Relaxed structures from a DFT study of the reaction Y-O + H2 → Y-H + H-O of one molecule with one Y-O bond in amorphous Y2O3

They can include metastable forms, forms that only their symmetry keeps from distorting, and reference structures, such as a clean host or a free molecule. Many lattices were held, and may come from another functional. Learned potentials proposed many of the starting structures, and made any amorphous part.

A cell of the film with the gas or its products, at a minimum along the reaction's path (2 H, 63 O and 42 Y atoms), relaxed in r2SCAN+rVV10:
107
Lattice="11.4605 0.2655 0.0945 0.2655 11.884 0.126 0.0944 0.126 11.3829" pbc="T T T"
O 10.312 11.196 0.37
O 10.21 7.87 0.469
O 7.217 8.739 0.517
O 9.929 2.349 0.63
Y 3.502 6.965 0.63
O 10.562 4.969 0.731
O 1.422 7.486 0.713
O 1.4 2.028 0.835
O 7.269 3.047 0.779
Y 2.842 0.395 1.145
O 7.749 5.707 1.074
Y 6.097 1.279 1.276
O 4.709 5.159 1.302
Y 0.273 9.426 1.284
Y 3.045 3.657 1.41
O 7.114 11.086 1.781
Y 9 3.883 1.949
Y 0.319 5.986 1.873
O 1.437 11.094 1.86
Y 11.02 1.032 1.985
Y 8.528 7.673 1.988
Y 5.461 9.393 2.048
O 4.127 1.899 2.196
O 3.966 7.802 2.62
O 1.558 4.48 2.835
Y 6.109 5.517 2.918
O 4.136 11.06 2.854
O 6.617 7.578 3.241
O 10.01 6.415 3.261
O 0.78 8.775 3.301
O 6.705 1.347 3.39
O 10.217 11.465 3.478
O 8.73 9.11 3.603
O 0.962 0.893 3.729
O 10.132 2.717 3.667
O 7.818 4.464 3.842
Y 8.017 11.268 3.815
Y 2.156 10.62 4.022
H 1.263 7.069 4.128
Y 4.517 1.162 4.275
H 1.413 6.331 4.294
Y 0.91 3.054 4.376
O 4.676 5.28 4.429
Y 3.669 7.213 4.67
Y 10.588 9.286 4.732
Y 7.633 2.561 5.014
O 6.347 10.387 5.038
Y 10.572 0.786 5.136
Y 9.446 5.401 5.125
O 2.874 2.564 5.187
Y 7.245 8.325 5.229
O 0.414 10.57 5.606
O 3.533 11.739 5.646
O 8.435 0.621 5.677
O 5.659 2.491 5.693
O 2.895 9.078 5.671
O 11.382 4.82 5.972
Y 4.211 4.028 6.139
O 5.28 7.905 6.109
O 8.803 9.654 6.311
O 0.301 1.787 6.37
O 11.267 8.023 6.437
O 2.881 5.911 6.486
O 8.333 6.715 6.498
O 8.778 3.756 6.583
Y 4.783 10.19 6.559
Y 2.305 1.182 6.976
Y 1.298 9.385 7.169
Y 0.856 6.013 7.266
Y 7.971 11.322 7.599
Y 10.753 3.447 7.786
O 5.217 5.086 7.82
Y 4.19 7.079 7.895
Y 9.453 8.311 7.891
O 5.842 11.784 7.893
Y 7.421 4.883 7.951
O 3.575 2.591 8.095
O 2.123 11.18 8.281
O 2.048 7.615 8.512
O 4.743 9.113 8.595
O 1.07 4.223 8.666
O 11.04 9.676 8.774
O 10.689 6.838 9.033
O 7.901 9.507 9.139
O 9.258 12.118 9.18
Y 5.246 1.555 9.275
O 6.85 3.213 9.277
O 11.157 1.995 9.443
Y 3.259 4.384 9.411
O 9.426 4.221 9.499
O 7.413 6.368 9.611
Y 11.42 11.673 9.732
Y 3.453 10.301 9.933
O 4.58 6.407 10.086
Y 0.561 7.917 10.088
Y 6.291 8.266 10.079
Y 8.648 2.195 10.251
Y 9.365 6.116 10.636
O 3.983 0.221 10.667
O 6.92 0.757 10.671
O 1.418 9.944 10.691
O 4.464 3.228 10.813
Y 0.3 3.336 10.798
Y 6.193 4.711 10.994
Y 8.328 10.779 11.124
O 2.087 4.925 11.25
O 4.574 9.029 11.458

A cell of the film after the reaction (2 H, 63 O and 42 Y atoms), relaxed in r2SCAN+rVV10:
107
Lattice="11.4605 0.2655 0.0945 0.2655 11.884 0.126 0.0944 0.126 11.3829" pbc="T T T"
O 10.156 7.997 0.41
O 10.32 11.251 0.394
O 7.194 8.722 0.531
Y 3.48 6.899 0.627
O 9.95 2.394 0.663
O 10.577 5.003 0.671
O 1.425 1.938 0.756
O 7.29 3.032 0.772
O 1.388 7.487 0.787
O 7.728 5.718 1.042
Y 2.845 0.301 1.139
Y 6.123 1.256 1.274
O 4.706 5.086 1.289
Y 0.225 9.451 1.267
Y 3.077 3.558 1.361
O 7.131 11.058 1.793
Y 0.404 5.875 1.927
O 1.406 11.074 1.933
Y 11.027 1.058 2.006
Y 9.004 3.957 1.961
Y 8.56 7.657 1.985
Y 5.473 9.336 2.056
O 4.135 1.805 2.18
O 4.105 7.619 2.614
O 1.543 4.266 2.751
Y 6.038 5.592 2.915
O 4.111 10.976 2.878
O 9.972 6.222 3.146
O 6.691 7.612 3.245
O 6.701 1.317 3.394
O 0.791 8.817 3.366
O 10.233 11.462 3.523
H 1.17 7.874 3.596
O 8.805 9.078 3.624
O 10.089 2.734 3.715
O 0.951 0.932 3.757
O 7.749 4.481 3.83
Y 8.015 11.252 3.818
H 1.506 6.689 3.88
Y 2.17 10.708 4.093
Y 4.536 1.156 4.289
Y 0.929 3.072 4.429
O 4.67 5.271 4.467
Y 3.549 7.143 4.659
Y 10.538 9.392 4.856
Y 7.631 2.566 4.983
O 6.361 10.37 5.041
Y 9.427 5.379 5.106
Y 10.551 0.847 5.163
O 2.89 2.552 5.21
Y 7.236 8.301 5.246
O 8.423 0.615 5.683
O 5.669 2.466 5.698
O 2.872 9.081 5.659
O 0.417 10.64 5.675
O 3.544 11.741 5.665
O 11.357 4.834 5.992
O 5.264 7.894 6.108
Y 4.234 4.007 6.162
O 8.797 9.655 6.34
O 0.308 1.802 6.41
O 2.885 5.869 6.54
O 8.354 6.713 6.495
O 11.271 8.066 6.459
O 8.773 3.743 6.564
Y 4.789 10.161 6.553
Y 2.308 1.178 7
Y 1.31 9.39 7.201
Y 0.851 6.025 7.255
Y 7.963 11.331 7.617
Y 10.739 3.47 7.8
O 5.228 5.061 7.849
Y 4.211 7.062 7.893
Y 9.443 8.309 7.929
O 5.833 11.768 7.889
Y 7.436 4.856 7.96
O 3.579 2.578 8.105
O 2.111 11.188 8.32
O 2.063 7.634 8.531
O 4.746 9.103 8.598
O 1.065 4.231 8.679
O 11.047 9.669 8.808
O 10.702 6.836 9.033
O 7.893 9.502 9.154
O 9.268 12.097 9.19
Y 5.252 1.531 9.283
O 6.857 3.176 9.275
Y 3.262 4.381 9.398
O 11.103 2.012 9.458
O 9.378 4.236 9.475
O 7.412 6.383 9.582
Y 11.424 11.685 9.738
Y 3.451 10.265 9.939
O 4.584 6.392 10.095
Y 0.565 7.899 10.114
Y 6.278 8.251 10.096
Y 8.664 2.188 10.274
Y 9.356 6.126 10.62
O 6.938 0.725 10.674
O 1.407 9.948 10.735
O 4.469 3.199 10.791
Y 0.309 3.329 10.806
O 4.271 12.054 10.795
Y 6.204 4.686 10.991
Y 8.346 10.745 11.131
O 2.115 4.937 11.267
O 4.535 8.992 11.479

A cell of the film with the gas or its products, at a minimum along the reaction's path (2 H, 63 O and 42 Y atoms), relaxed in r2SCAN+rVV10:
107
Lattice="11.4549 0.092 0.0889 0.0923 11.5717 -0.1249 0.0897 -0.1228 11.455" pbc="T T T"
Y 5.296 8.994 0.146
O 0.716 0.833 0.248
O 4.036 1.596 0.301
Y 2.989 5.947 0.38
O 7.147 5.245 0.483
Y 11.175 8.175 0.458
O 6.625 10.889 0.469
O 9.678 6.48 0.628
O 9.268 0.527 0.743
O 6.943 2.187 1.045
O 10.261 3.574 0.992
O 7.315 8.293 1.054
O 3.846 10.405 1.212
H 1.455 3.732 1.475
Y 5.483 3.778 1.539
O 1.198 6.904 1.517
O 4.189 7.582 1.458
Y 8.494 10.133 1.541
Y 5.165 0.531 1.927
H 1.15 3.162 1.93
Y 8.843 2.219 2.202
O 3.65 4.887 2.213
Y 2.554 8.891 2.242
Y 0.207 0.034 2.321
Y 11.116 5.382 2.301
Y 7.783 6.556 2.301
O 10.591 9.54 2.289
O 4.444 2.315 3.112
O 0.981 2 3.211
O 6.483 4.91 3.198
O 1.698 10.518 3.342
O 9.764 6.681 3.439
Y 4.63 6.462 3.451
O 9.88 0.743 3.584
Y 2.648 3.599 3.719
O 5.193 11.045 3.718
O 7.285 1.817 3.796
O 8.034 9.907 3.774
O 9.574 3.775 3.856
O 6.477 7.508 3.918
O 0.824 5.181 4.097
O 3.279 8.2 4.26
Y 9.959 8.792 4.398
Y 11.01 2.237 4.85
Y 7.427 3.761 4.794
Y 6.004 9.385 4.782
O 3.611 5.303 4.938
Y 8.18 0.248 4.985
Y 4.752 1.288 5.068
Y 10.369 5.49 5.439
Y 1.956 6.725 5.543
O 0.422 8.591 5.509
Y 2.004 10.188 5.465
O 3.05 2.696 5.673
O 0.513 0.437 5.994
O 9.324 7.385 6.01
O 5.886 2.945 6.078
O 9.293 10.26 6.303
O 6.413 -0.017 6.359
O 3.336 0.147 6.393
O 8.531 4.724 6.509
O 8.934 1.72 6.616
O 11.373 3.48 6.552
Y 4.141 4.315 6.888
O 0.22 6.203 6.97
O 6.067 8.77 7.027
Y 1.835 1.784 7.283
Y 7.67 6.727 7.281
O 2.95 6.199 7.38
O 2.999 9.132 7.371
Y 10.423 0.155 7.559
Y 10.694 8.226 7.62
O 5.712 5.792 7.684
Y 6.821 1.939 7.791
Y 7.638 10.187 7.842
Y 9.781 3.465 8.001
Y 4.365 10.907 8.021
O 2.503 3.594 8.289
Y 4.494 7.546 8.276
O 8.625 8.363 8.495
O 0.174 10.043 8.451
O 5.3 3.214 8.705
Y 1.321 5.479 8.84
O 6.186 0.177 9.045
O 11.249 1.635 9.005
O 9.017 11.434 9.13
O 2.896 0.803 9.152
O 8.326 5.727 9.238
Y 1.888 8.826 9.35
O 8.039 2.865 9.534
O 10.879 4.36 9.643
O 0.185 7.415 9.559
Y 6.259 4.972 9.735
O 2.938 6.944 9.921
O 3.995 9.697 9.878
O 6.093 7.448 9.969
Y 3.666 2.829 10.052
Y 8.3 7.58 10.519
Y 10.802 11.073 10.474
Y 7.52 0.807 10.765
Y 0.37 2.686 10.782
O 1.92 4.173 10.851
Y 9.099 4.511 10.982
O 4.691 4.463 11.113
O 9.618 9.297 11.132
Y 2.909 11.381 11.079
O 1.257 9.639 11.352

A cell of the film after the reaction (2 H, 63 O and 42 Y atoms), relaxed in r2SCAN+rVV10:
107
Lattice="11.4549 0.092 0.0889 0.0923 11.5717 -0.1249 0.0897 -0.1228 11.455" pbc="T T T"
O 1.129 9.789 -0.081
Y 5.274 8.992 0.13
O 0.698 0.843 0.277
O 4.033 1.59 0.267
Y 2.956 5.897 0.407
Y 11.161 8.165 0.435
O 6.608 10.889 0.448
O 7.144 5.26 0.473
O 9.676 6.48 0.628
O 9.268 0.5 0.758
O 6.954 2.184 1.029
O 10.221 3.572 1.008
O 7.295 8.284 1.044
O 3.83 10.415 1.199
Y 5.529 3.806 1.531
O 1.204 6.946 1.522
O 4.187 7.591 1.453
Y 8.449 10.116 1.527
H 1.313 3.84 1.735
Y 5.153 0.549 1.9
Y 0.197 11.435 2.126
Y 8.844 2.203 2.198
O 3.761 4.949 2.222
Y 2.566 8.888 2.235
Y 11.163 5.379 2.295
Y 7.816 6.562 2.303
O 10.544 9.505 2.282
H 0.958 2.575 2.359
O 0.987 1.941 3.136
O 4.447 2.345 3.075
O 6.542 4.923 3.205
O 1.647 10.502 3.328
Y 4.68 6.512 3.453
O 9.761 6.669 3.465
O 9.892 0.722 3.578
Y 2.678 3.714 3.661
O 5.191 11.073 3.696
O 7.293 1.823 3.789
O 8.022 9.912 3.767
O 9.621 3.734 3.881
O 6.521 7.536 3.938
O 0.847 5.228 4.137
O 3.326 8.255 4.271
Y 9.934 8.775 4.413
Y 7.463 3.76 4.797
Y 5.97 9.41 4.782
Y 10.984 2.205 4.882
O 3.633 5.349 4.92
Y 8.171 0.239 4.974
Y 4.743 1.322 5.034
Y 10.39 5.487 5.445
Y 1.965 6.754 5.55
O 0.421 8.599 5.508
Y 2.008 10.19 5.453
O 3.032 2.719 5.611
O 0.519 0.44 5.98
O 9.338 7.378 6.027
O 5.894 2.957 6.058
O 6.416 -0.005 6.346
O 9.293 10.265 6.301
O 3.342 0.16 6.37
O 8.552 4.712 6.525
O 8.981 1.724 6.572
O 11.394 3.448 6.557
Y 4.157 4.33 6.856
O 0.233 6.203 6.974
O 6.032 8.809 7.029
Y 1.852 1.804 7.254
Y 7.681 6.715 7.279
O 2.963 6.212 7.378
O 2.977 9.139 7.371
Y 10.434 0.151 7.56
Y 10.702 8.222 7.629
O 5.714 5.81 7.668
Y 6.83 1.953 7.776
Y 7.633 10.189 7.832
Y 9.811 3.45 8.028
Y 4.36 10.914 8.007
O 2.544 3.6 8.229
Y 4.491 7.559 8.271
O 8.62 8.364 8.488
O 0.174 10.041 8.456
O 5.323 3.233 8.683
Y 1.35 5.472 8.837
O 6.181 0.195 9.029
O 2.891 0.809 9.132
O 11.23 1.624 9.052
O 9.009 11.439 9.112
O 8.321 5.727 9.238
Y 1.891 8.829 9.366
O 8.057 2.851 9.522
O 0.194 7.412 9.56
O 10.889 4.36 9.667
Y 6.242 5.001 9.734
O 2.948 6.95 9.945
O 3.983 9.711 9.873
Y 3.681 2.831 10.017
O 6.091 7.456 9.954
Y 8.291 7.582 10.512
Y 10.795 11.101 10.454
Y 7.516 0.806 10.748
O 1.959 4.184 10.739
Y 0.398 2.728 10.865
Y 9.09 4.505 10.981
O 4.694 4.451 11.112
O 9.608 9.302 11.119
Y 2.891 11.399 11.072

A cell of the film with the gas or its products, at a minimum along the reaction's path (2 H, 63 O and 42 Y atoms), relaxed in r2SCAN+rVV10:
107
Lattice="11.4473 -0.6291 -0.2426 -0.6372 11.466 -0.0217 -0.2428 -0.0227 11.6724" pbc="T T T"
O 9.269 6.177 -0.203
O 9.184 3.242 0.022
Y 2.021 6.485 0.083
O 3.482 0.122 0.251
O 6.754 1.13 0.433
O 9.557 -0.034 0.48
Y 4.6 4.646 0.49
O 2.48 4.168 0.649
O 5.147 9.721 0.606
Y 1.159 10.144 0.843
O 7.905 8.967 0.893
Y 0.207 4.104 1.07
O 3.946 6.843 1.071
Y 8.231 4.935 1.168
Y 6.113 7.768 1.285
O 10.678 8.528 1.308
H 5.639 2.422 1.386
Y 8.711 1.692 1.55
Y 2.576 1.93 1.494
Y 5.235 -0.005 1.738
O 0.734 6.114 1.701
O 4.861 2.741 1.911
O 6.239 5.498 1.876
Y 9.297 10.039 2.236
O 0.779 0.198 2.451
O 10.37 2.926 2.459
O 1.807 8.842 2.623
Y -0.218 7.553 2.948
O 1.635 3.149 3.011
O 9.161 5.972 2.976
O 3.455 0.351 3.077
O 7.716 3.147 3.055
Y 3.453 7.472 3.253
O 5.485 8.231 3.294
O 9.366 0.522 3.384
O 6.212 0.081 3.723
Y 5.783 4.187 3.68
Y 0.041 1.924 3.839
O 8.171 9.247 4.051
Y 1.13 10.482 4.114
Y 9.827 4.143 4.213
O 3.889 5.458 4.162
O -0.421 9.013 4.643
Y 7.741 1.407 4.716
O 0.398 6.122 4.664
Y 8.115 7.13 4.714
Y 1.975 4.407 4.891
Y 6.038 9.645 4.894
Y 4.379 0.842 4.989
O 6.609 5.55 5.097
O 3.7 8.293 5.328
O 0.413 0.442 5.361
O 5.797 2.603 5.436
O 0.019 3.453 5.482
O 2.902 2.375 5.795
Y 9.532 10.139 5.758
O 8.795 2.887 5.853
O 9.253 5.541 5.854
O 2.206 10.99 5.908
Y 4.808 6.514 6.12
O 8.236 -0.27 6.19
Y -0.333 7.378 6.378
O 6.559 8.023 6.359
O 9.357 8.105 6.421
O 4.854 10.906 6.416
O 2.953 5.112 6.82
Y 7.592 4.489 6.885
Y 3.247 9.495 7.116
Y 10.572 3.049 7.25
Y 1.6 0.912 7.284
Y 4.306 3.177 7.277
O 5.531 4.907 7.56
O 1.344 8.226 7.566
O 0.014 5.64 7.923
Y 6.954 0.079 7.993
O -0.761 11.096 8.022
Y 8.064 8.06 8.089
O 4.05 7.606 8.347
Y 2.142 6.305 8.37
O 5.807 1.889 8.632
O 8.823 3.573 8.602
O 7.705 6.042 8.623
O 2.939 2.192 8.673
O 2.208 10.826 8.732
O 0.18 2.316 8.771
Y 0.366 9.539 9.122
O 10.117 7.469 9.155
Y 5.623 5.94 9.469
O 5.032 10.566 9.524
O 8.339 0.744 9.606
Y 9.829 5.34 9.581
O 8.095 9.556 9.654
Y 4.111 0.777 9.902
Y 10.531 0.227 10.01
Y 7.431 2.674 10.107
O 3.294 5.377 10.105
Y 1.718 3.369 10.151
Y 3.99 8.829 10.417
O 0.32 5.135 10.637
O 5.767 7.657 10.716
O 1.747 8.516 10.849
O 6.219 4.392 10.948
O -0.5 10.502 10.902
H 3.662 2.571 11.117
Y 9.279 8.285 11.139
Y 6.813 10.557 11.138
O 0.594 2.131 11.609

A cell of the film after the reaction (2 H, 63 O and 42 Y atoms), relaxed in r2SCAN+rVV10:
107
Lattice="11.4473 -0.6291 -0.2426 -0.6372 11.466 -0.0217 -0.2428 -0.0227 11.6724" pbc="T T T"
O 9.282 6.176 -0.2
O 9.18 3.241 0.021
Y 2.024 6.491 0.082
O 3.481 0.123 0.249
O 6.757 1.134 0.432
O 9.558 -0.035 0.481
Y 4.604 4.65 0.484
O 2.487 4.169 0.649
O 5.149 9.721 0.624
Y 1.156 10.147 0.843
O 7.907 8.965 0.894
Y 0.217 4.112 1.079
O 3.949 6.851 1.068
Y 8.233 4.935 1.165
Y 6.115 7.767 1.295
O 10.678 8.524 1.304
H 5.645 2.425 1.377
Y 8.713 1.693 1.549
Y 2.58 1.935 1.492
Y 5.233 0.006 1.738
O 0.766 6.117 1.723
O 4.865 2.74 1.902
O 6.24 5.493 1.871
Y 9.299 10.038 2.234
O 0.778 0.194 2.45
O 10.369 2.93 2.459
O 1.81 8.85 2.621
Y -0.219 7.555 2.948
O 1.631 3.152 3.005
O 9.162 5.97 2.974
O 3.455 0.363 3.079
O 7.715 3.143 3.056
Y 3.447 7.465 3.251
O 5.499 8.188 3.322
O 9.368 0.521 3.385
O 6.211 0.075 3.724
Y 5.781 4.181 3.676
Y 0.041 1.922 3.836
O 8.172 9.246 4.047
Y 1.134 10.482 4.114
Y 9.825 4.143 4.215
O 3.886 5.451 4.154
O -0.416 9.013 4.641
Y 7.741 1.404 4.716
O 0.391 6.12 4.669
Y 8.108 7.127 4.708
Y 1.972 4.407 4.888
Y 6.041 9.642 4.894
Y 4.381 0.841 4.993
O 6.609 5.542 5.094
O 3.682 8.288 5.327
O 0.416 0.442 5.357
O 5.798 2.6 5.434
O 0.019 3.449 5.483
O 2.903 2.377 5.793
Y 9.533 10.139 5.754
O 8.795 2.885 5.854
O 9.249 5.541 5.855
O 2.208 10.993 5.909
Y 4.807 6.513 6.109
O 8.235 -0.275 6.19
Y -0.337 7.379 6.379
O 6.554 8.019 6.359
O 9.353 8.105 6.412
O 4.856 10.898 6.419
O 2.953 5.117 6.814
Y 7.591 4.487 6.885
Y 3.244 9.493 7.116
Y 1.599 0.915 7.282
Y 10.571 3.047 7.25
Y 4.305 3.179 7.274
O 5.528 4.911 7.557
O 1.34 8.227 7.567
O 0.014 5.638 7.931
Y 6.956 0.069 7.997
O -0.762 11.097 8.016
Y 8.065 8.058 8.084
Y 2.144 6.308 8.366
O 4.049 7.612 8.353
O 5.808 1.884 8.627
O 8.823 3.573 8.601
O 7.705 6.042 8.624
O 2.936 2.199 8.671
O 2.202 10.833 8.727
O 0.178 2.318 8.776
Y 0.364 9.544 9.121
O 10.116 7.471 9.15
Y 5.622 5.946 9.465
O 5.028 10.567 9.536
O 8.341 0.743 9.608
Y 9.832 5.34 9.579
O 8.08 9.551 9.651
Y 4.107 0.779 9.898
Y 10.531 0.236 10.017
Y 7.431 2.673 10.105
O 3.291 5.38 10.103
Y 1.717 3.374 10.152
Y 3.991 8.829 10.428
O 0.317 5.139 10.652
O 5.763 7.652 10.727
O 6.218 4.392 10.94
O 1.745 8.521 10.851
O -0.505 10.505 10.901
H 3.66 2.571 11.112
Y 9.276 8.286 11.135
Y 6.812 10.557 11.143
O 0.594 2.137 11.614

A cell of the film with the gas or its products, at a minimum along the reaction's path (2 H, 63 O and 42 Y atoms), relaxed in r2SCAN+rVV10:
107
Lattice="11.4549 0.092 0.0889 0.0923 11.5717 -0.1249 0.0897 -0.1228 11.455" pbc="T T T"
O 0.722 0.811 0.132
Y 5.177 8.966 0.127
O 3.928 1.51 0.194
Y 2.938 5.855 0.336
Y 11.217 7.851 0.333
O 6.538 10.879 0.371
O 7.087 5.237 0.481
O 9.041 0.597 0.633
O 9.533 6.438 0.649
O 6.816 2.168 1.045
O 10.219 3.481 0.959
O 7.184 8.311 1.067
O 3.763 10.437 1.131
O 1.023 6.359 1.271
O 3.956 7.644 1.407
Y 8.323 10.194 1.461
Y 5.482 3.845 1.56
H 10.685 10.739 1.554
Y 5.068 0.557 1.814
Y 2.331 9.033 2.142
Y 8.769 2.203 2.17
O 3.681 4.97 2.212
H 11.116 9.716 2.179
Y 0.48 0.605 2.311
Y 7.756 6.575 2.317
Y 11.06 5.154 2.416
O 11.367 8.789 2.521
O 4.386 2.336 3.037
O 0.833 2.644 3.063
O 6.473 4.975 3.218
O 1.774 10.833 3.258
Y 4.536 6.646 3.397
O 9.994 0.884 3.533
O 9.671 6.617 3.494
O 5.302 11.067 3.613
Y 2.664 3.77 3.726
O 8.232 9.937 3.697
O 7.315 1.841 3.835
O 9.556 3.811 3.869
O 6.413 7.626 3.87
O 0.823 5.356 4.175
O 3.077 8.314 4.171
Y 10.004 8.704 4.431
Y 7.438 3.828 4.782
Y 6.137 9.511 4.77
Y 10.998 2.371 4.903
O 3.629 5.441 4.925
Y 8.341 0.29 4.976
Y 4.81 1.329 4.963
Y 2.014 10.231 5.36
Y 10.364 5.549 5.491
O 3.065 2.731 5.606
Y 1.934 6.844 5.564
O 0.386 8.709 5.586
O 0.508 0.515 5.96
O 5.879 2.985 6.023
O 9.291 7.438 6.058
O 6.513 0.008 6.257
O 3.4 0.138 6.269
O 9.322 10.29 6.342
O 11.337 3.659 6.533
O 8.502 4.76 6.532
O 9.011 1.757 6.602
Y 4.145 4.354 6.841
O 0.211 6.307 6.98
O 6.004 8.885 7.047
Y 1.896 1.779 7.233
Y 7.657 6.733 7.331
O 2.949 9.117 7.284
O 2.939 6.207 7.369
Y 10.485 0.167 7.647
Y 6.819 1.973 7.715
O 5.7 5.822 7.661
Y 10.653 8.29 7.656
Y 7.665 10.23 7.847
Y 4.392 10.841 7.894
Y 9.777 3.492 8.008
O 2.521 3.602 8.224
Y 4.467 7.552 8.263
O 5.304 3.228 8.643
O 8.58 8.386 8.565
O 0.154 10.066 8.583
O 11.322 1.804 8.827
Y 1.312 5.448 8.77
O 6.172 0.208 8.938
O 2.926 0.76 9.018
O 9.045 11.425 9.176
O 8.281 5.729 9.26
Y 1.866 8.775 9.298
O 8.019 2.869 9.506
O 0.152 7.374 9.503
O 10.839 4.42 9.663
Y 6.211 4.963 9.727
O 3.993 9.634 9.773
O 2.883 6.882 9.89
Y 3.663 2.778 9.99
O 6.016 7.392 9.983
Y 8.202 7.553 10.569
Y 7.45 0.873 10.699
Y 0.327 2.677 10.697
Y 10.75 10.917 10.703
O 1.944 4.005 10.824
Y 2.871 11.309 10.916
Y 9.052 4.493 10.995
O 4.674 4.385 11.099
O 9.611 9.151 11.322
O 1.307 9.46 11.338

A cell of the film after the reaction (2 H, 63 O and 42 Y atoms), relaxed in r2SCAN+rVV10:
107
Lattice="11.4549 0.092 0.0889 0.0923 11.5717 -0.1249 0.0897 -0.1228 11.455" pbc="T T T"
O 1.177 9.639 -0.045
O 0.658 0.793 0.133
Y 5.19 8.989 0.096
O 3.965 1.58 0.199
Y 2.901 5.85 0.315
O 7.063 5.227 0.446
O 6.572 10.893 0.366
Y 11.241 7.898 0.469
O 9.485 6.472 0.602
O 9.175 0.501 0.759
O 10.141 3.446 0.906
O 6.847 2.166 1.022
O 0.864 6.055 1.026
O 7.17 8.303 1.036
O 3.834 10.51 1.106
O 3.947 7.657 1.409
Y 5.453 3.836 1.506
Y 8.314 10.151 1.528
Y 5.12 0.598 1.816
Y 8.732 2.202 2.189
O 3.648 4.958 2.178
Y 0.255 0.446 2.288
Y 7.738 6.573 2.276
Y 2.546 9.186 2.278
H 10.455 10.069 2.287
Y 10.967 5.045 2.353
O 0.523 8.149 2.683
H 0.748 7.223 2.908
O 4.373 2.361 3.023
O 0.754 2.544 3.016
O 6.437 4.965 3.179
O 1.705 10.897 3.311
Y 4.56 6.595 3.374
O 9.678 6.676 3.401
O 9.894 0.877 3.588
O 5.231 11.086 3.611
Y 2.608 3.743 3.67
O 7.242 1.839 3.826
O 9.512 3.818 3.828
O 8.117 9.91 3.761
O 6.411 7.592 3.862
O 0.808 5.433 4.064
O 3.296 8.415 4.273
Y 10.088 8.767 4.302
Y 7.405 3.839 4.765
Y 5.99 9.458 4.756
Y 10.959 2.348 4.89
O 3.573 5.445 4.883
Y 8.24 0.264 4.99
Y 4.78 1.36 4.96
Y 10.367 5.602 5.432
Y 1.996 10.305 5.433
Y 1.953 6.895 5.548
O 3.036 2.763 5.567
O 0.406 8.756 5.582
O 0.499 0.55 5.976
O 5.86 3.013 6.018
O 9.324 7.507 5.981
O 6.435 0.034 6.3
O 3.38 0.205 6.312
O 9.311 10.351 6.354
O 11.324 3.7 6.467
O 8.508 4.816 6.47
O 8.981 1.79 6.591
Y 4.139 4.4 6.801
O 0.217 6.335 6.955
O 6.016 8.893 7.033
Y 1.876 1.845 7.226
O 2.935 6.267 7.342
Y 7.666 6.786 7.264
O 2.949 9.185 7.324
Y 10.463 0.216 7.628
O 5.698 5.886 7.604
Y 10.671 8.326 7.613
Y 6.814 2.013 7.729
Y 7.651 10.247 7.829
Y 4.388 10.913 7.927
Y 9.778 3.548 7.967
O 2.542 3.664 8.177
Y 4.463 7.606 8.228
O 8.604 8.413 8.525
O 0.179 10.105 8.544
O 5.329 3.309 8.624
O 11.329 1.854 8.791
Y 1.304 5.491 8.78
O 6.201 0.249 8.982
O 2.912 0.817 9.04
O 8.265 5.75 9.21
O 9.071 11.408 9.196
Y 1.867 8.811 9.354
O 8.079 2.836 9.485
O 0.151 7.431 9.55
O 10.843 4.443 9.635
Y 6.176 5.074 9.706
O 3.98 9.702 9.801
O 2.905 6.917 9.88
O 6.03 7.45 9.944
Y 3.689 2.812 9.952
Y 8.251 7.588 10.539
Y 10.745 10.877 10.618
Y 7.522 0.848 10.712
Y 0.317 2.684 10.68
O 1.969 3.969 10.744
Y 9.029 4.51 10.942
Y 2.869 11.393 10.953
O 4.657 4.436 11.072
O 9.636 9.162 11.351
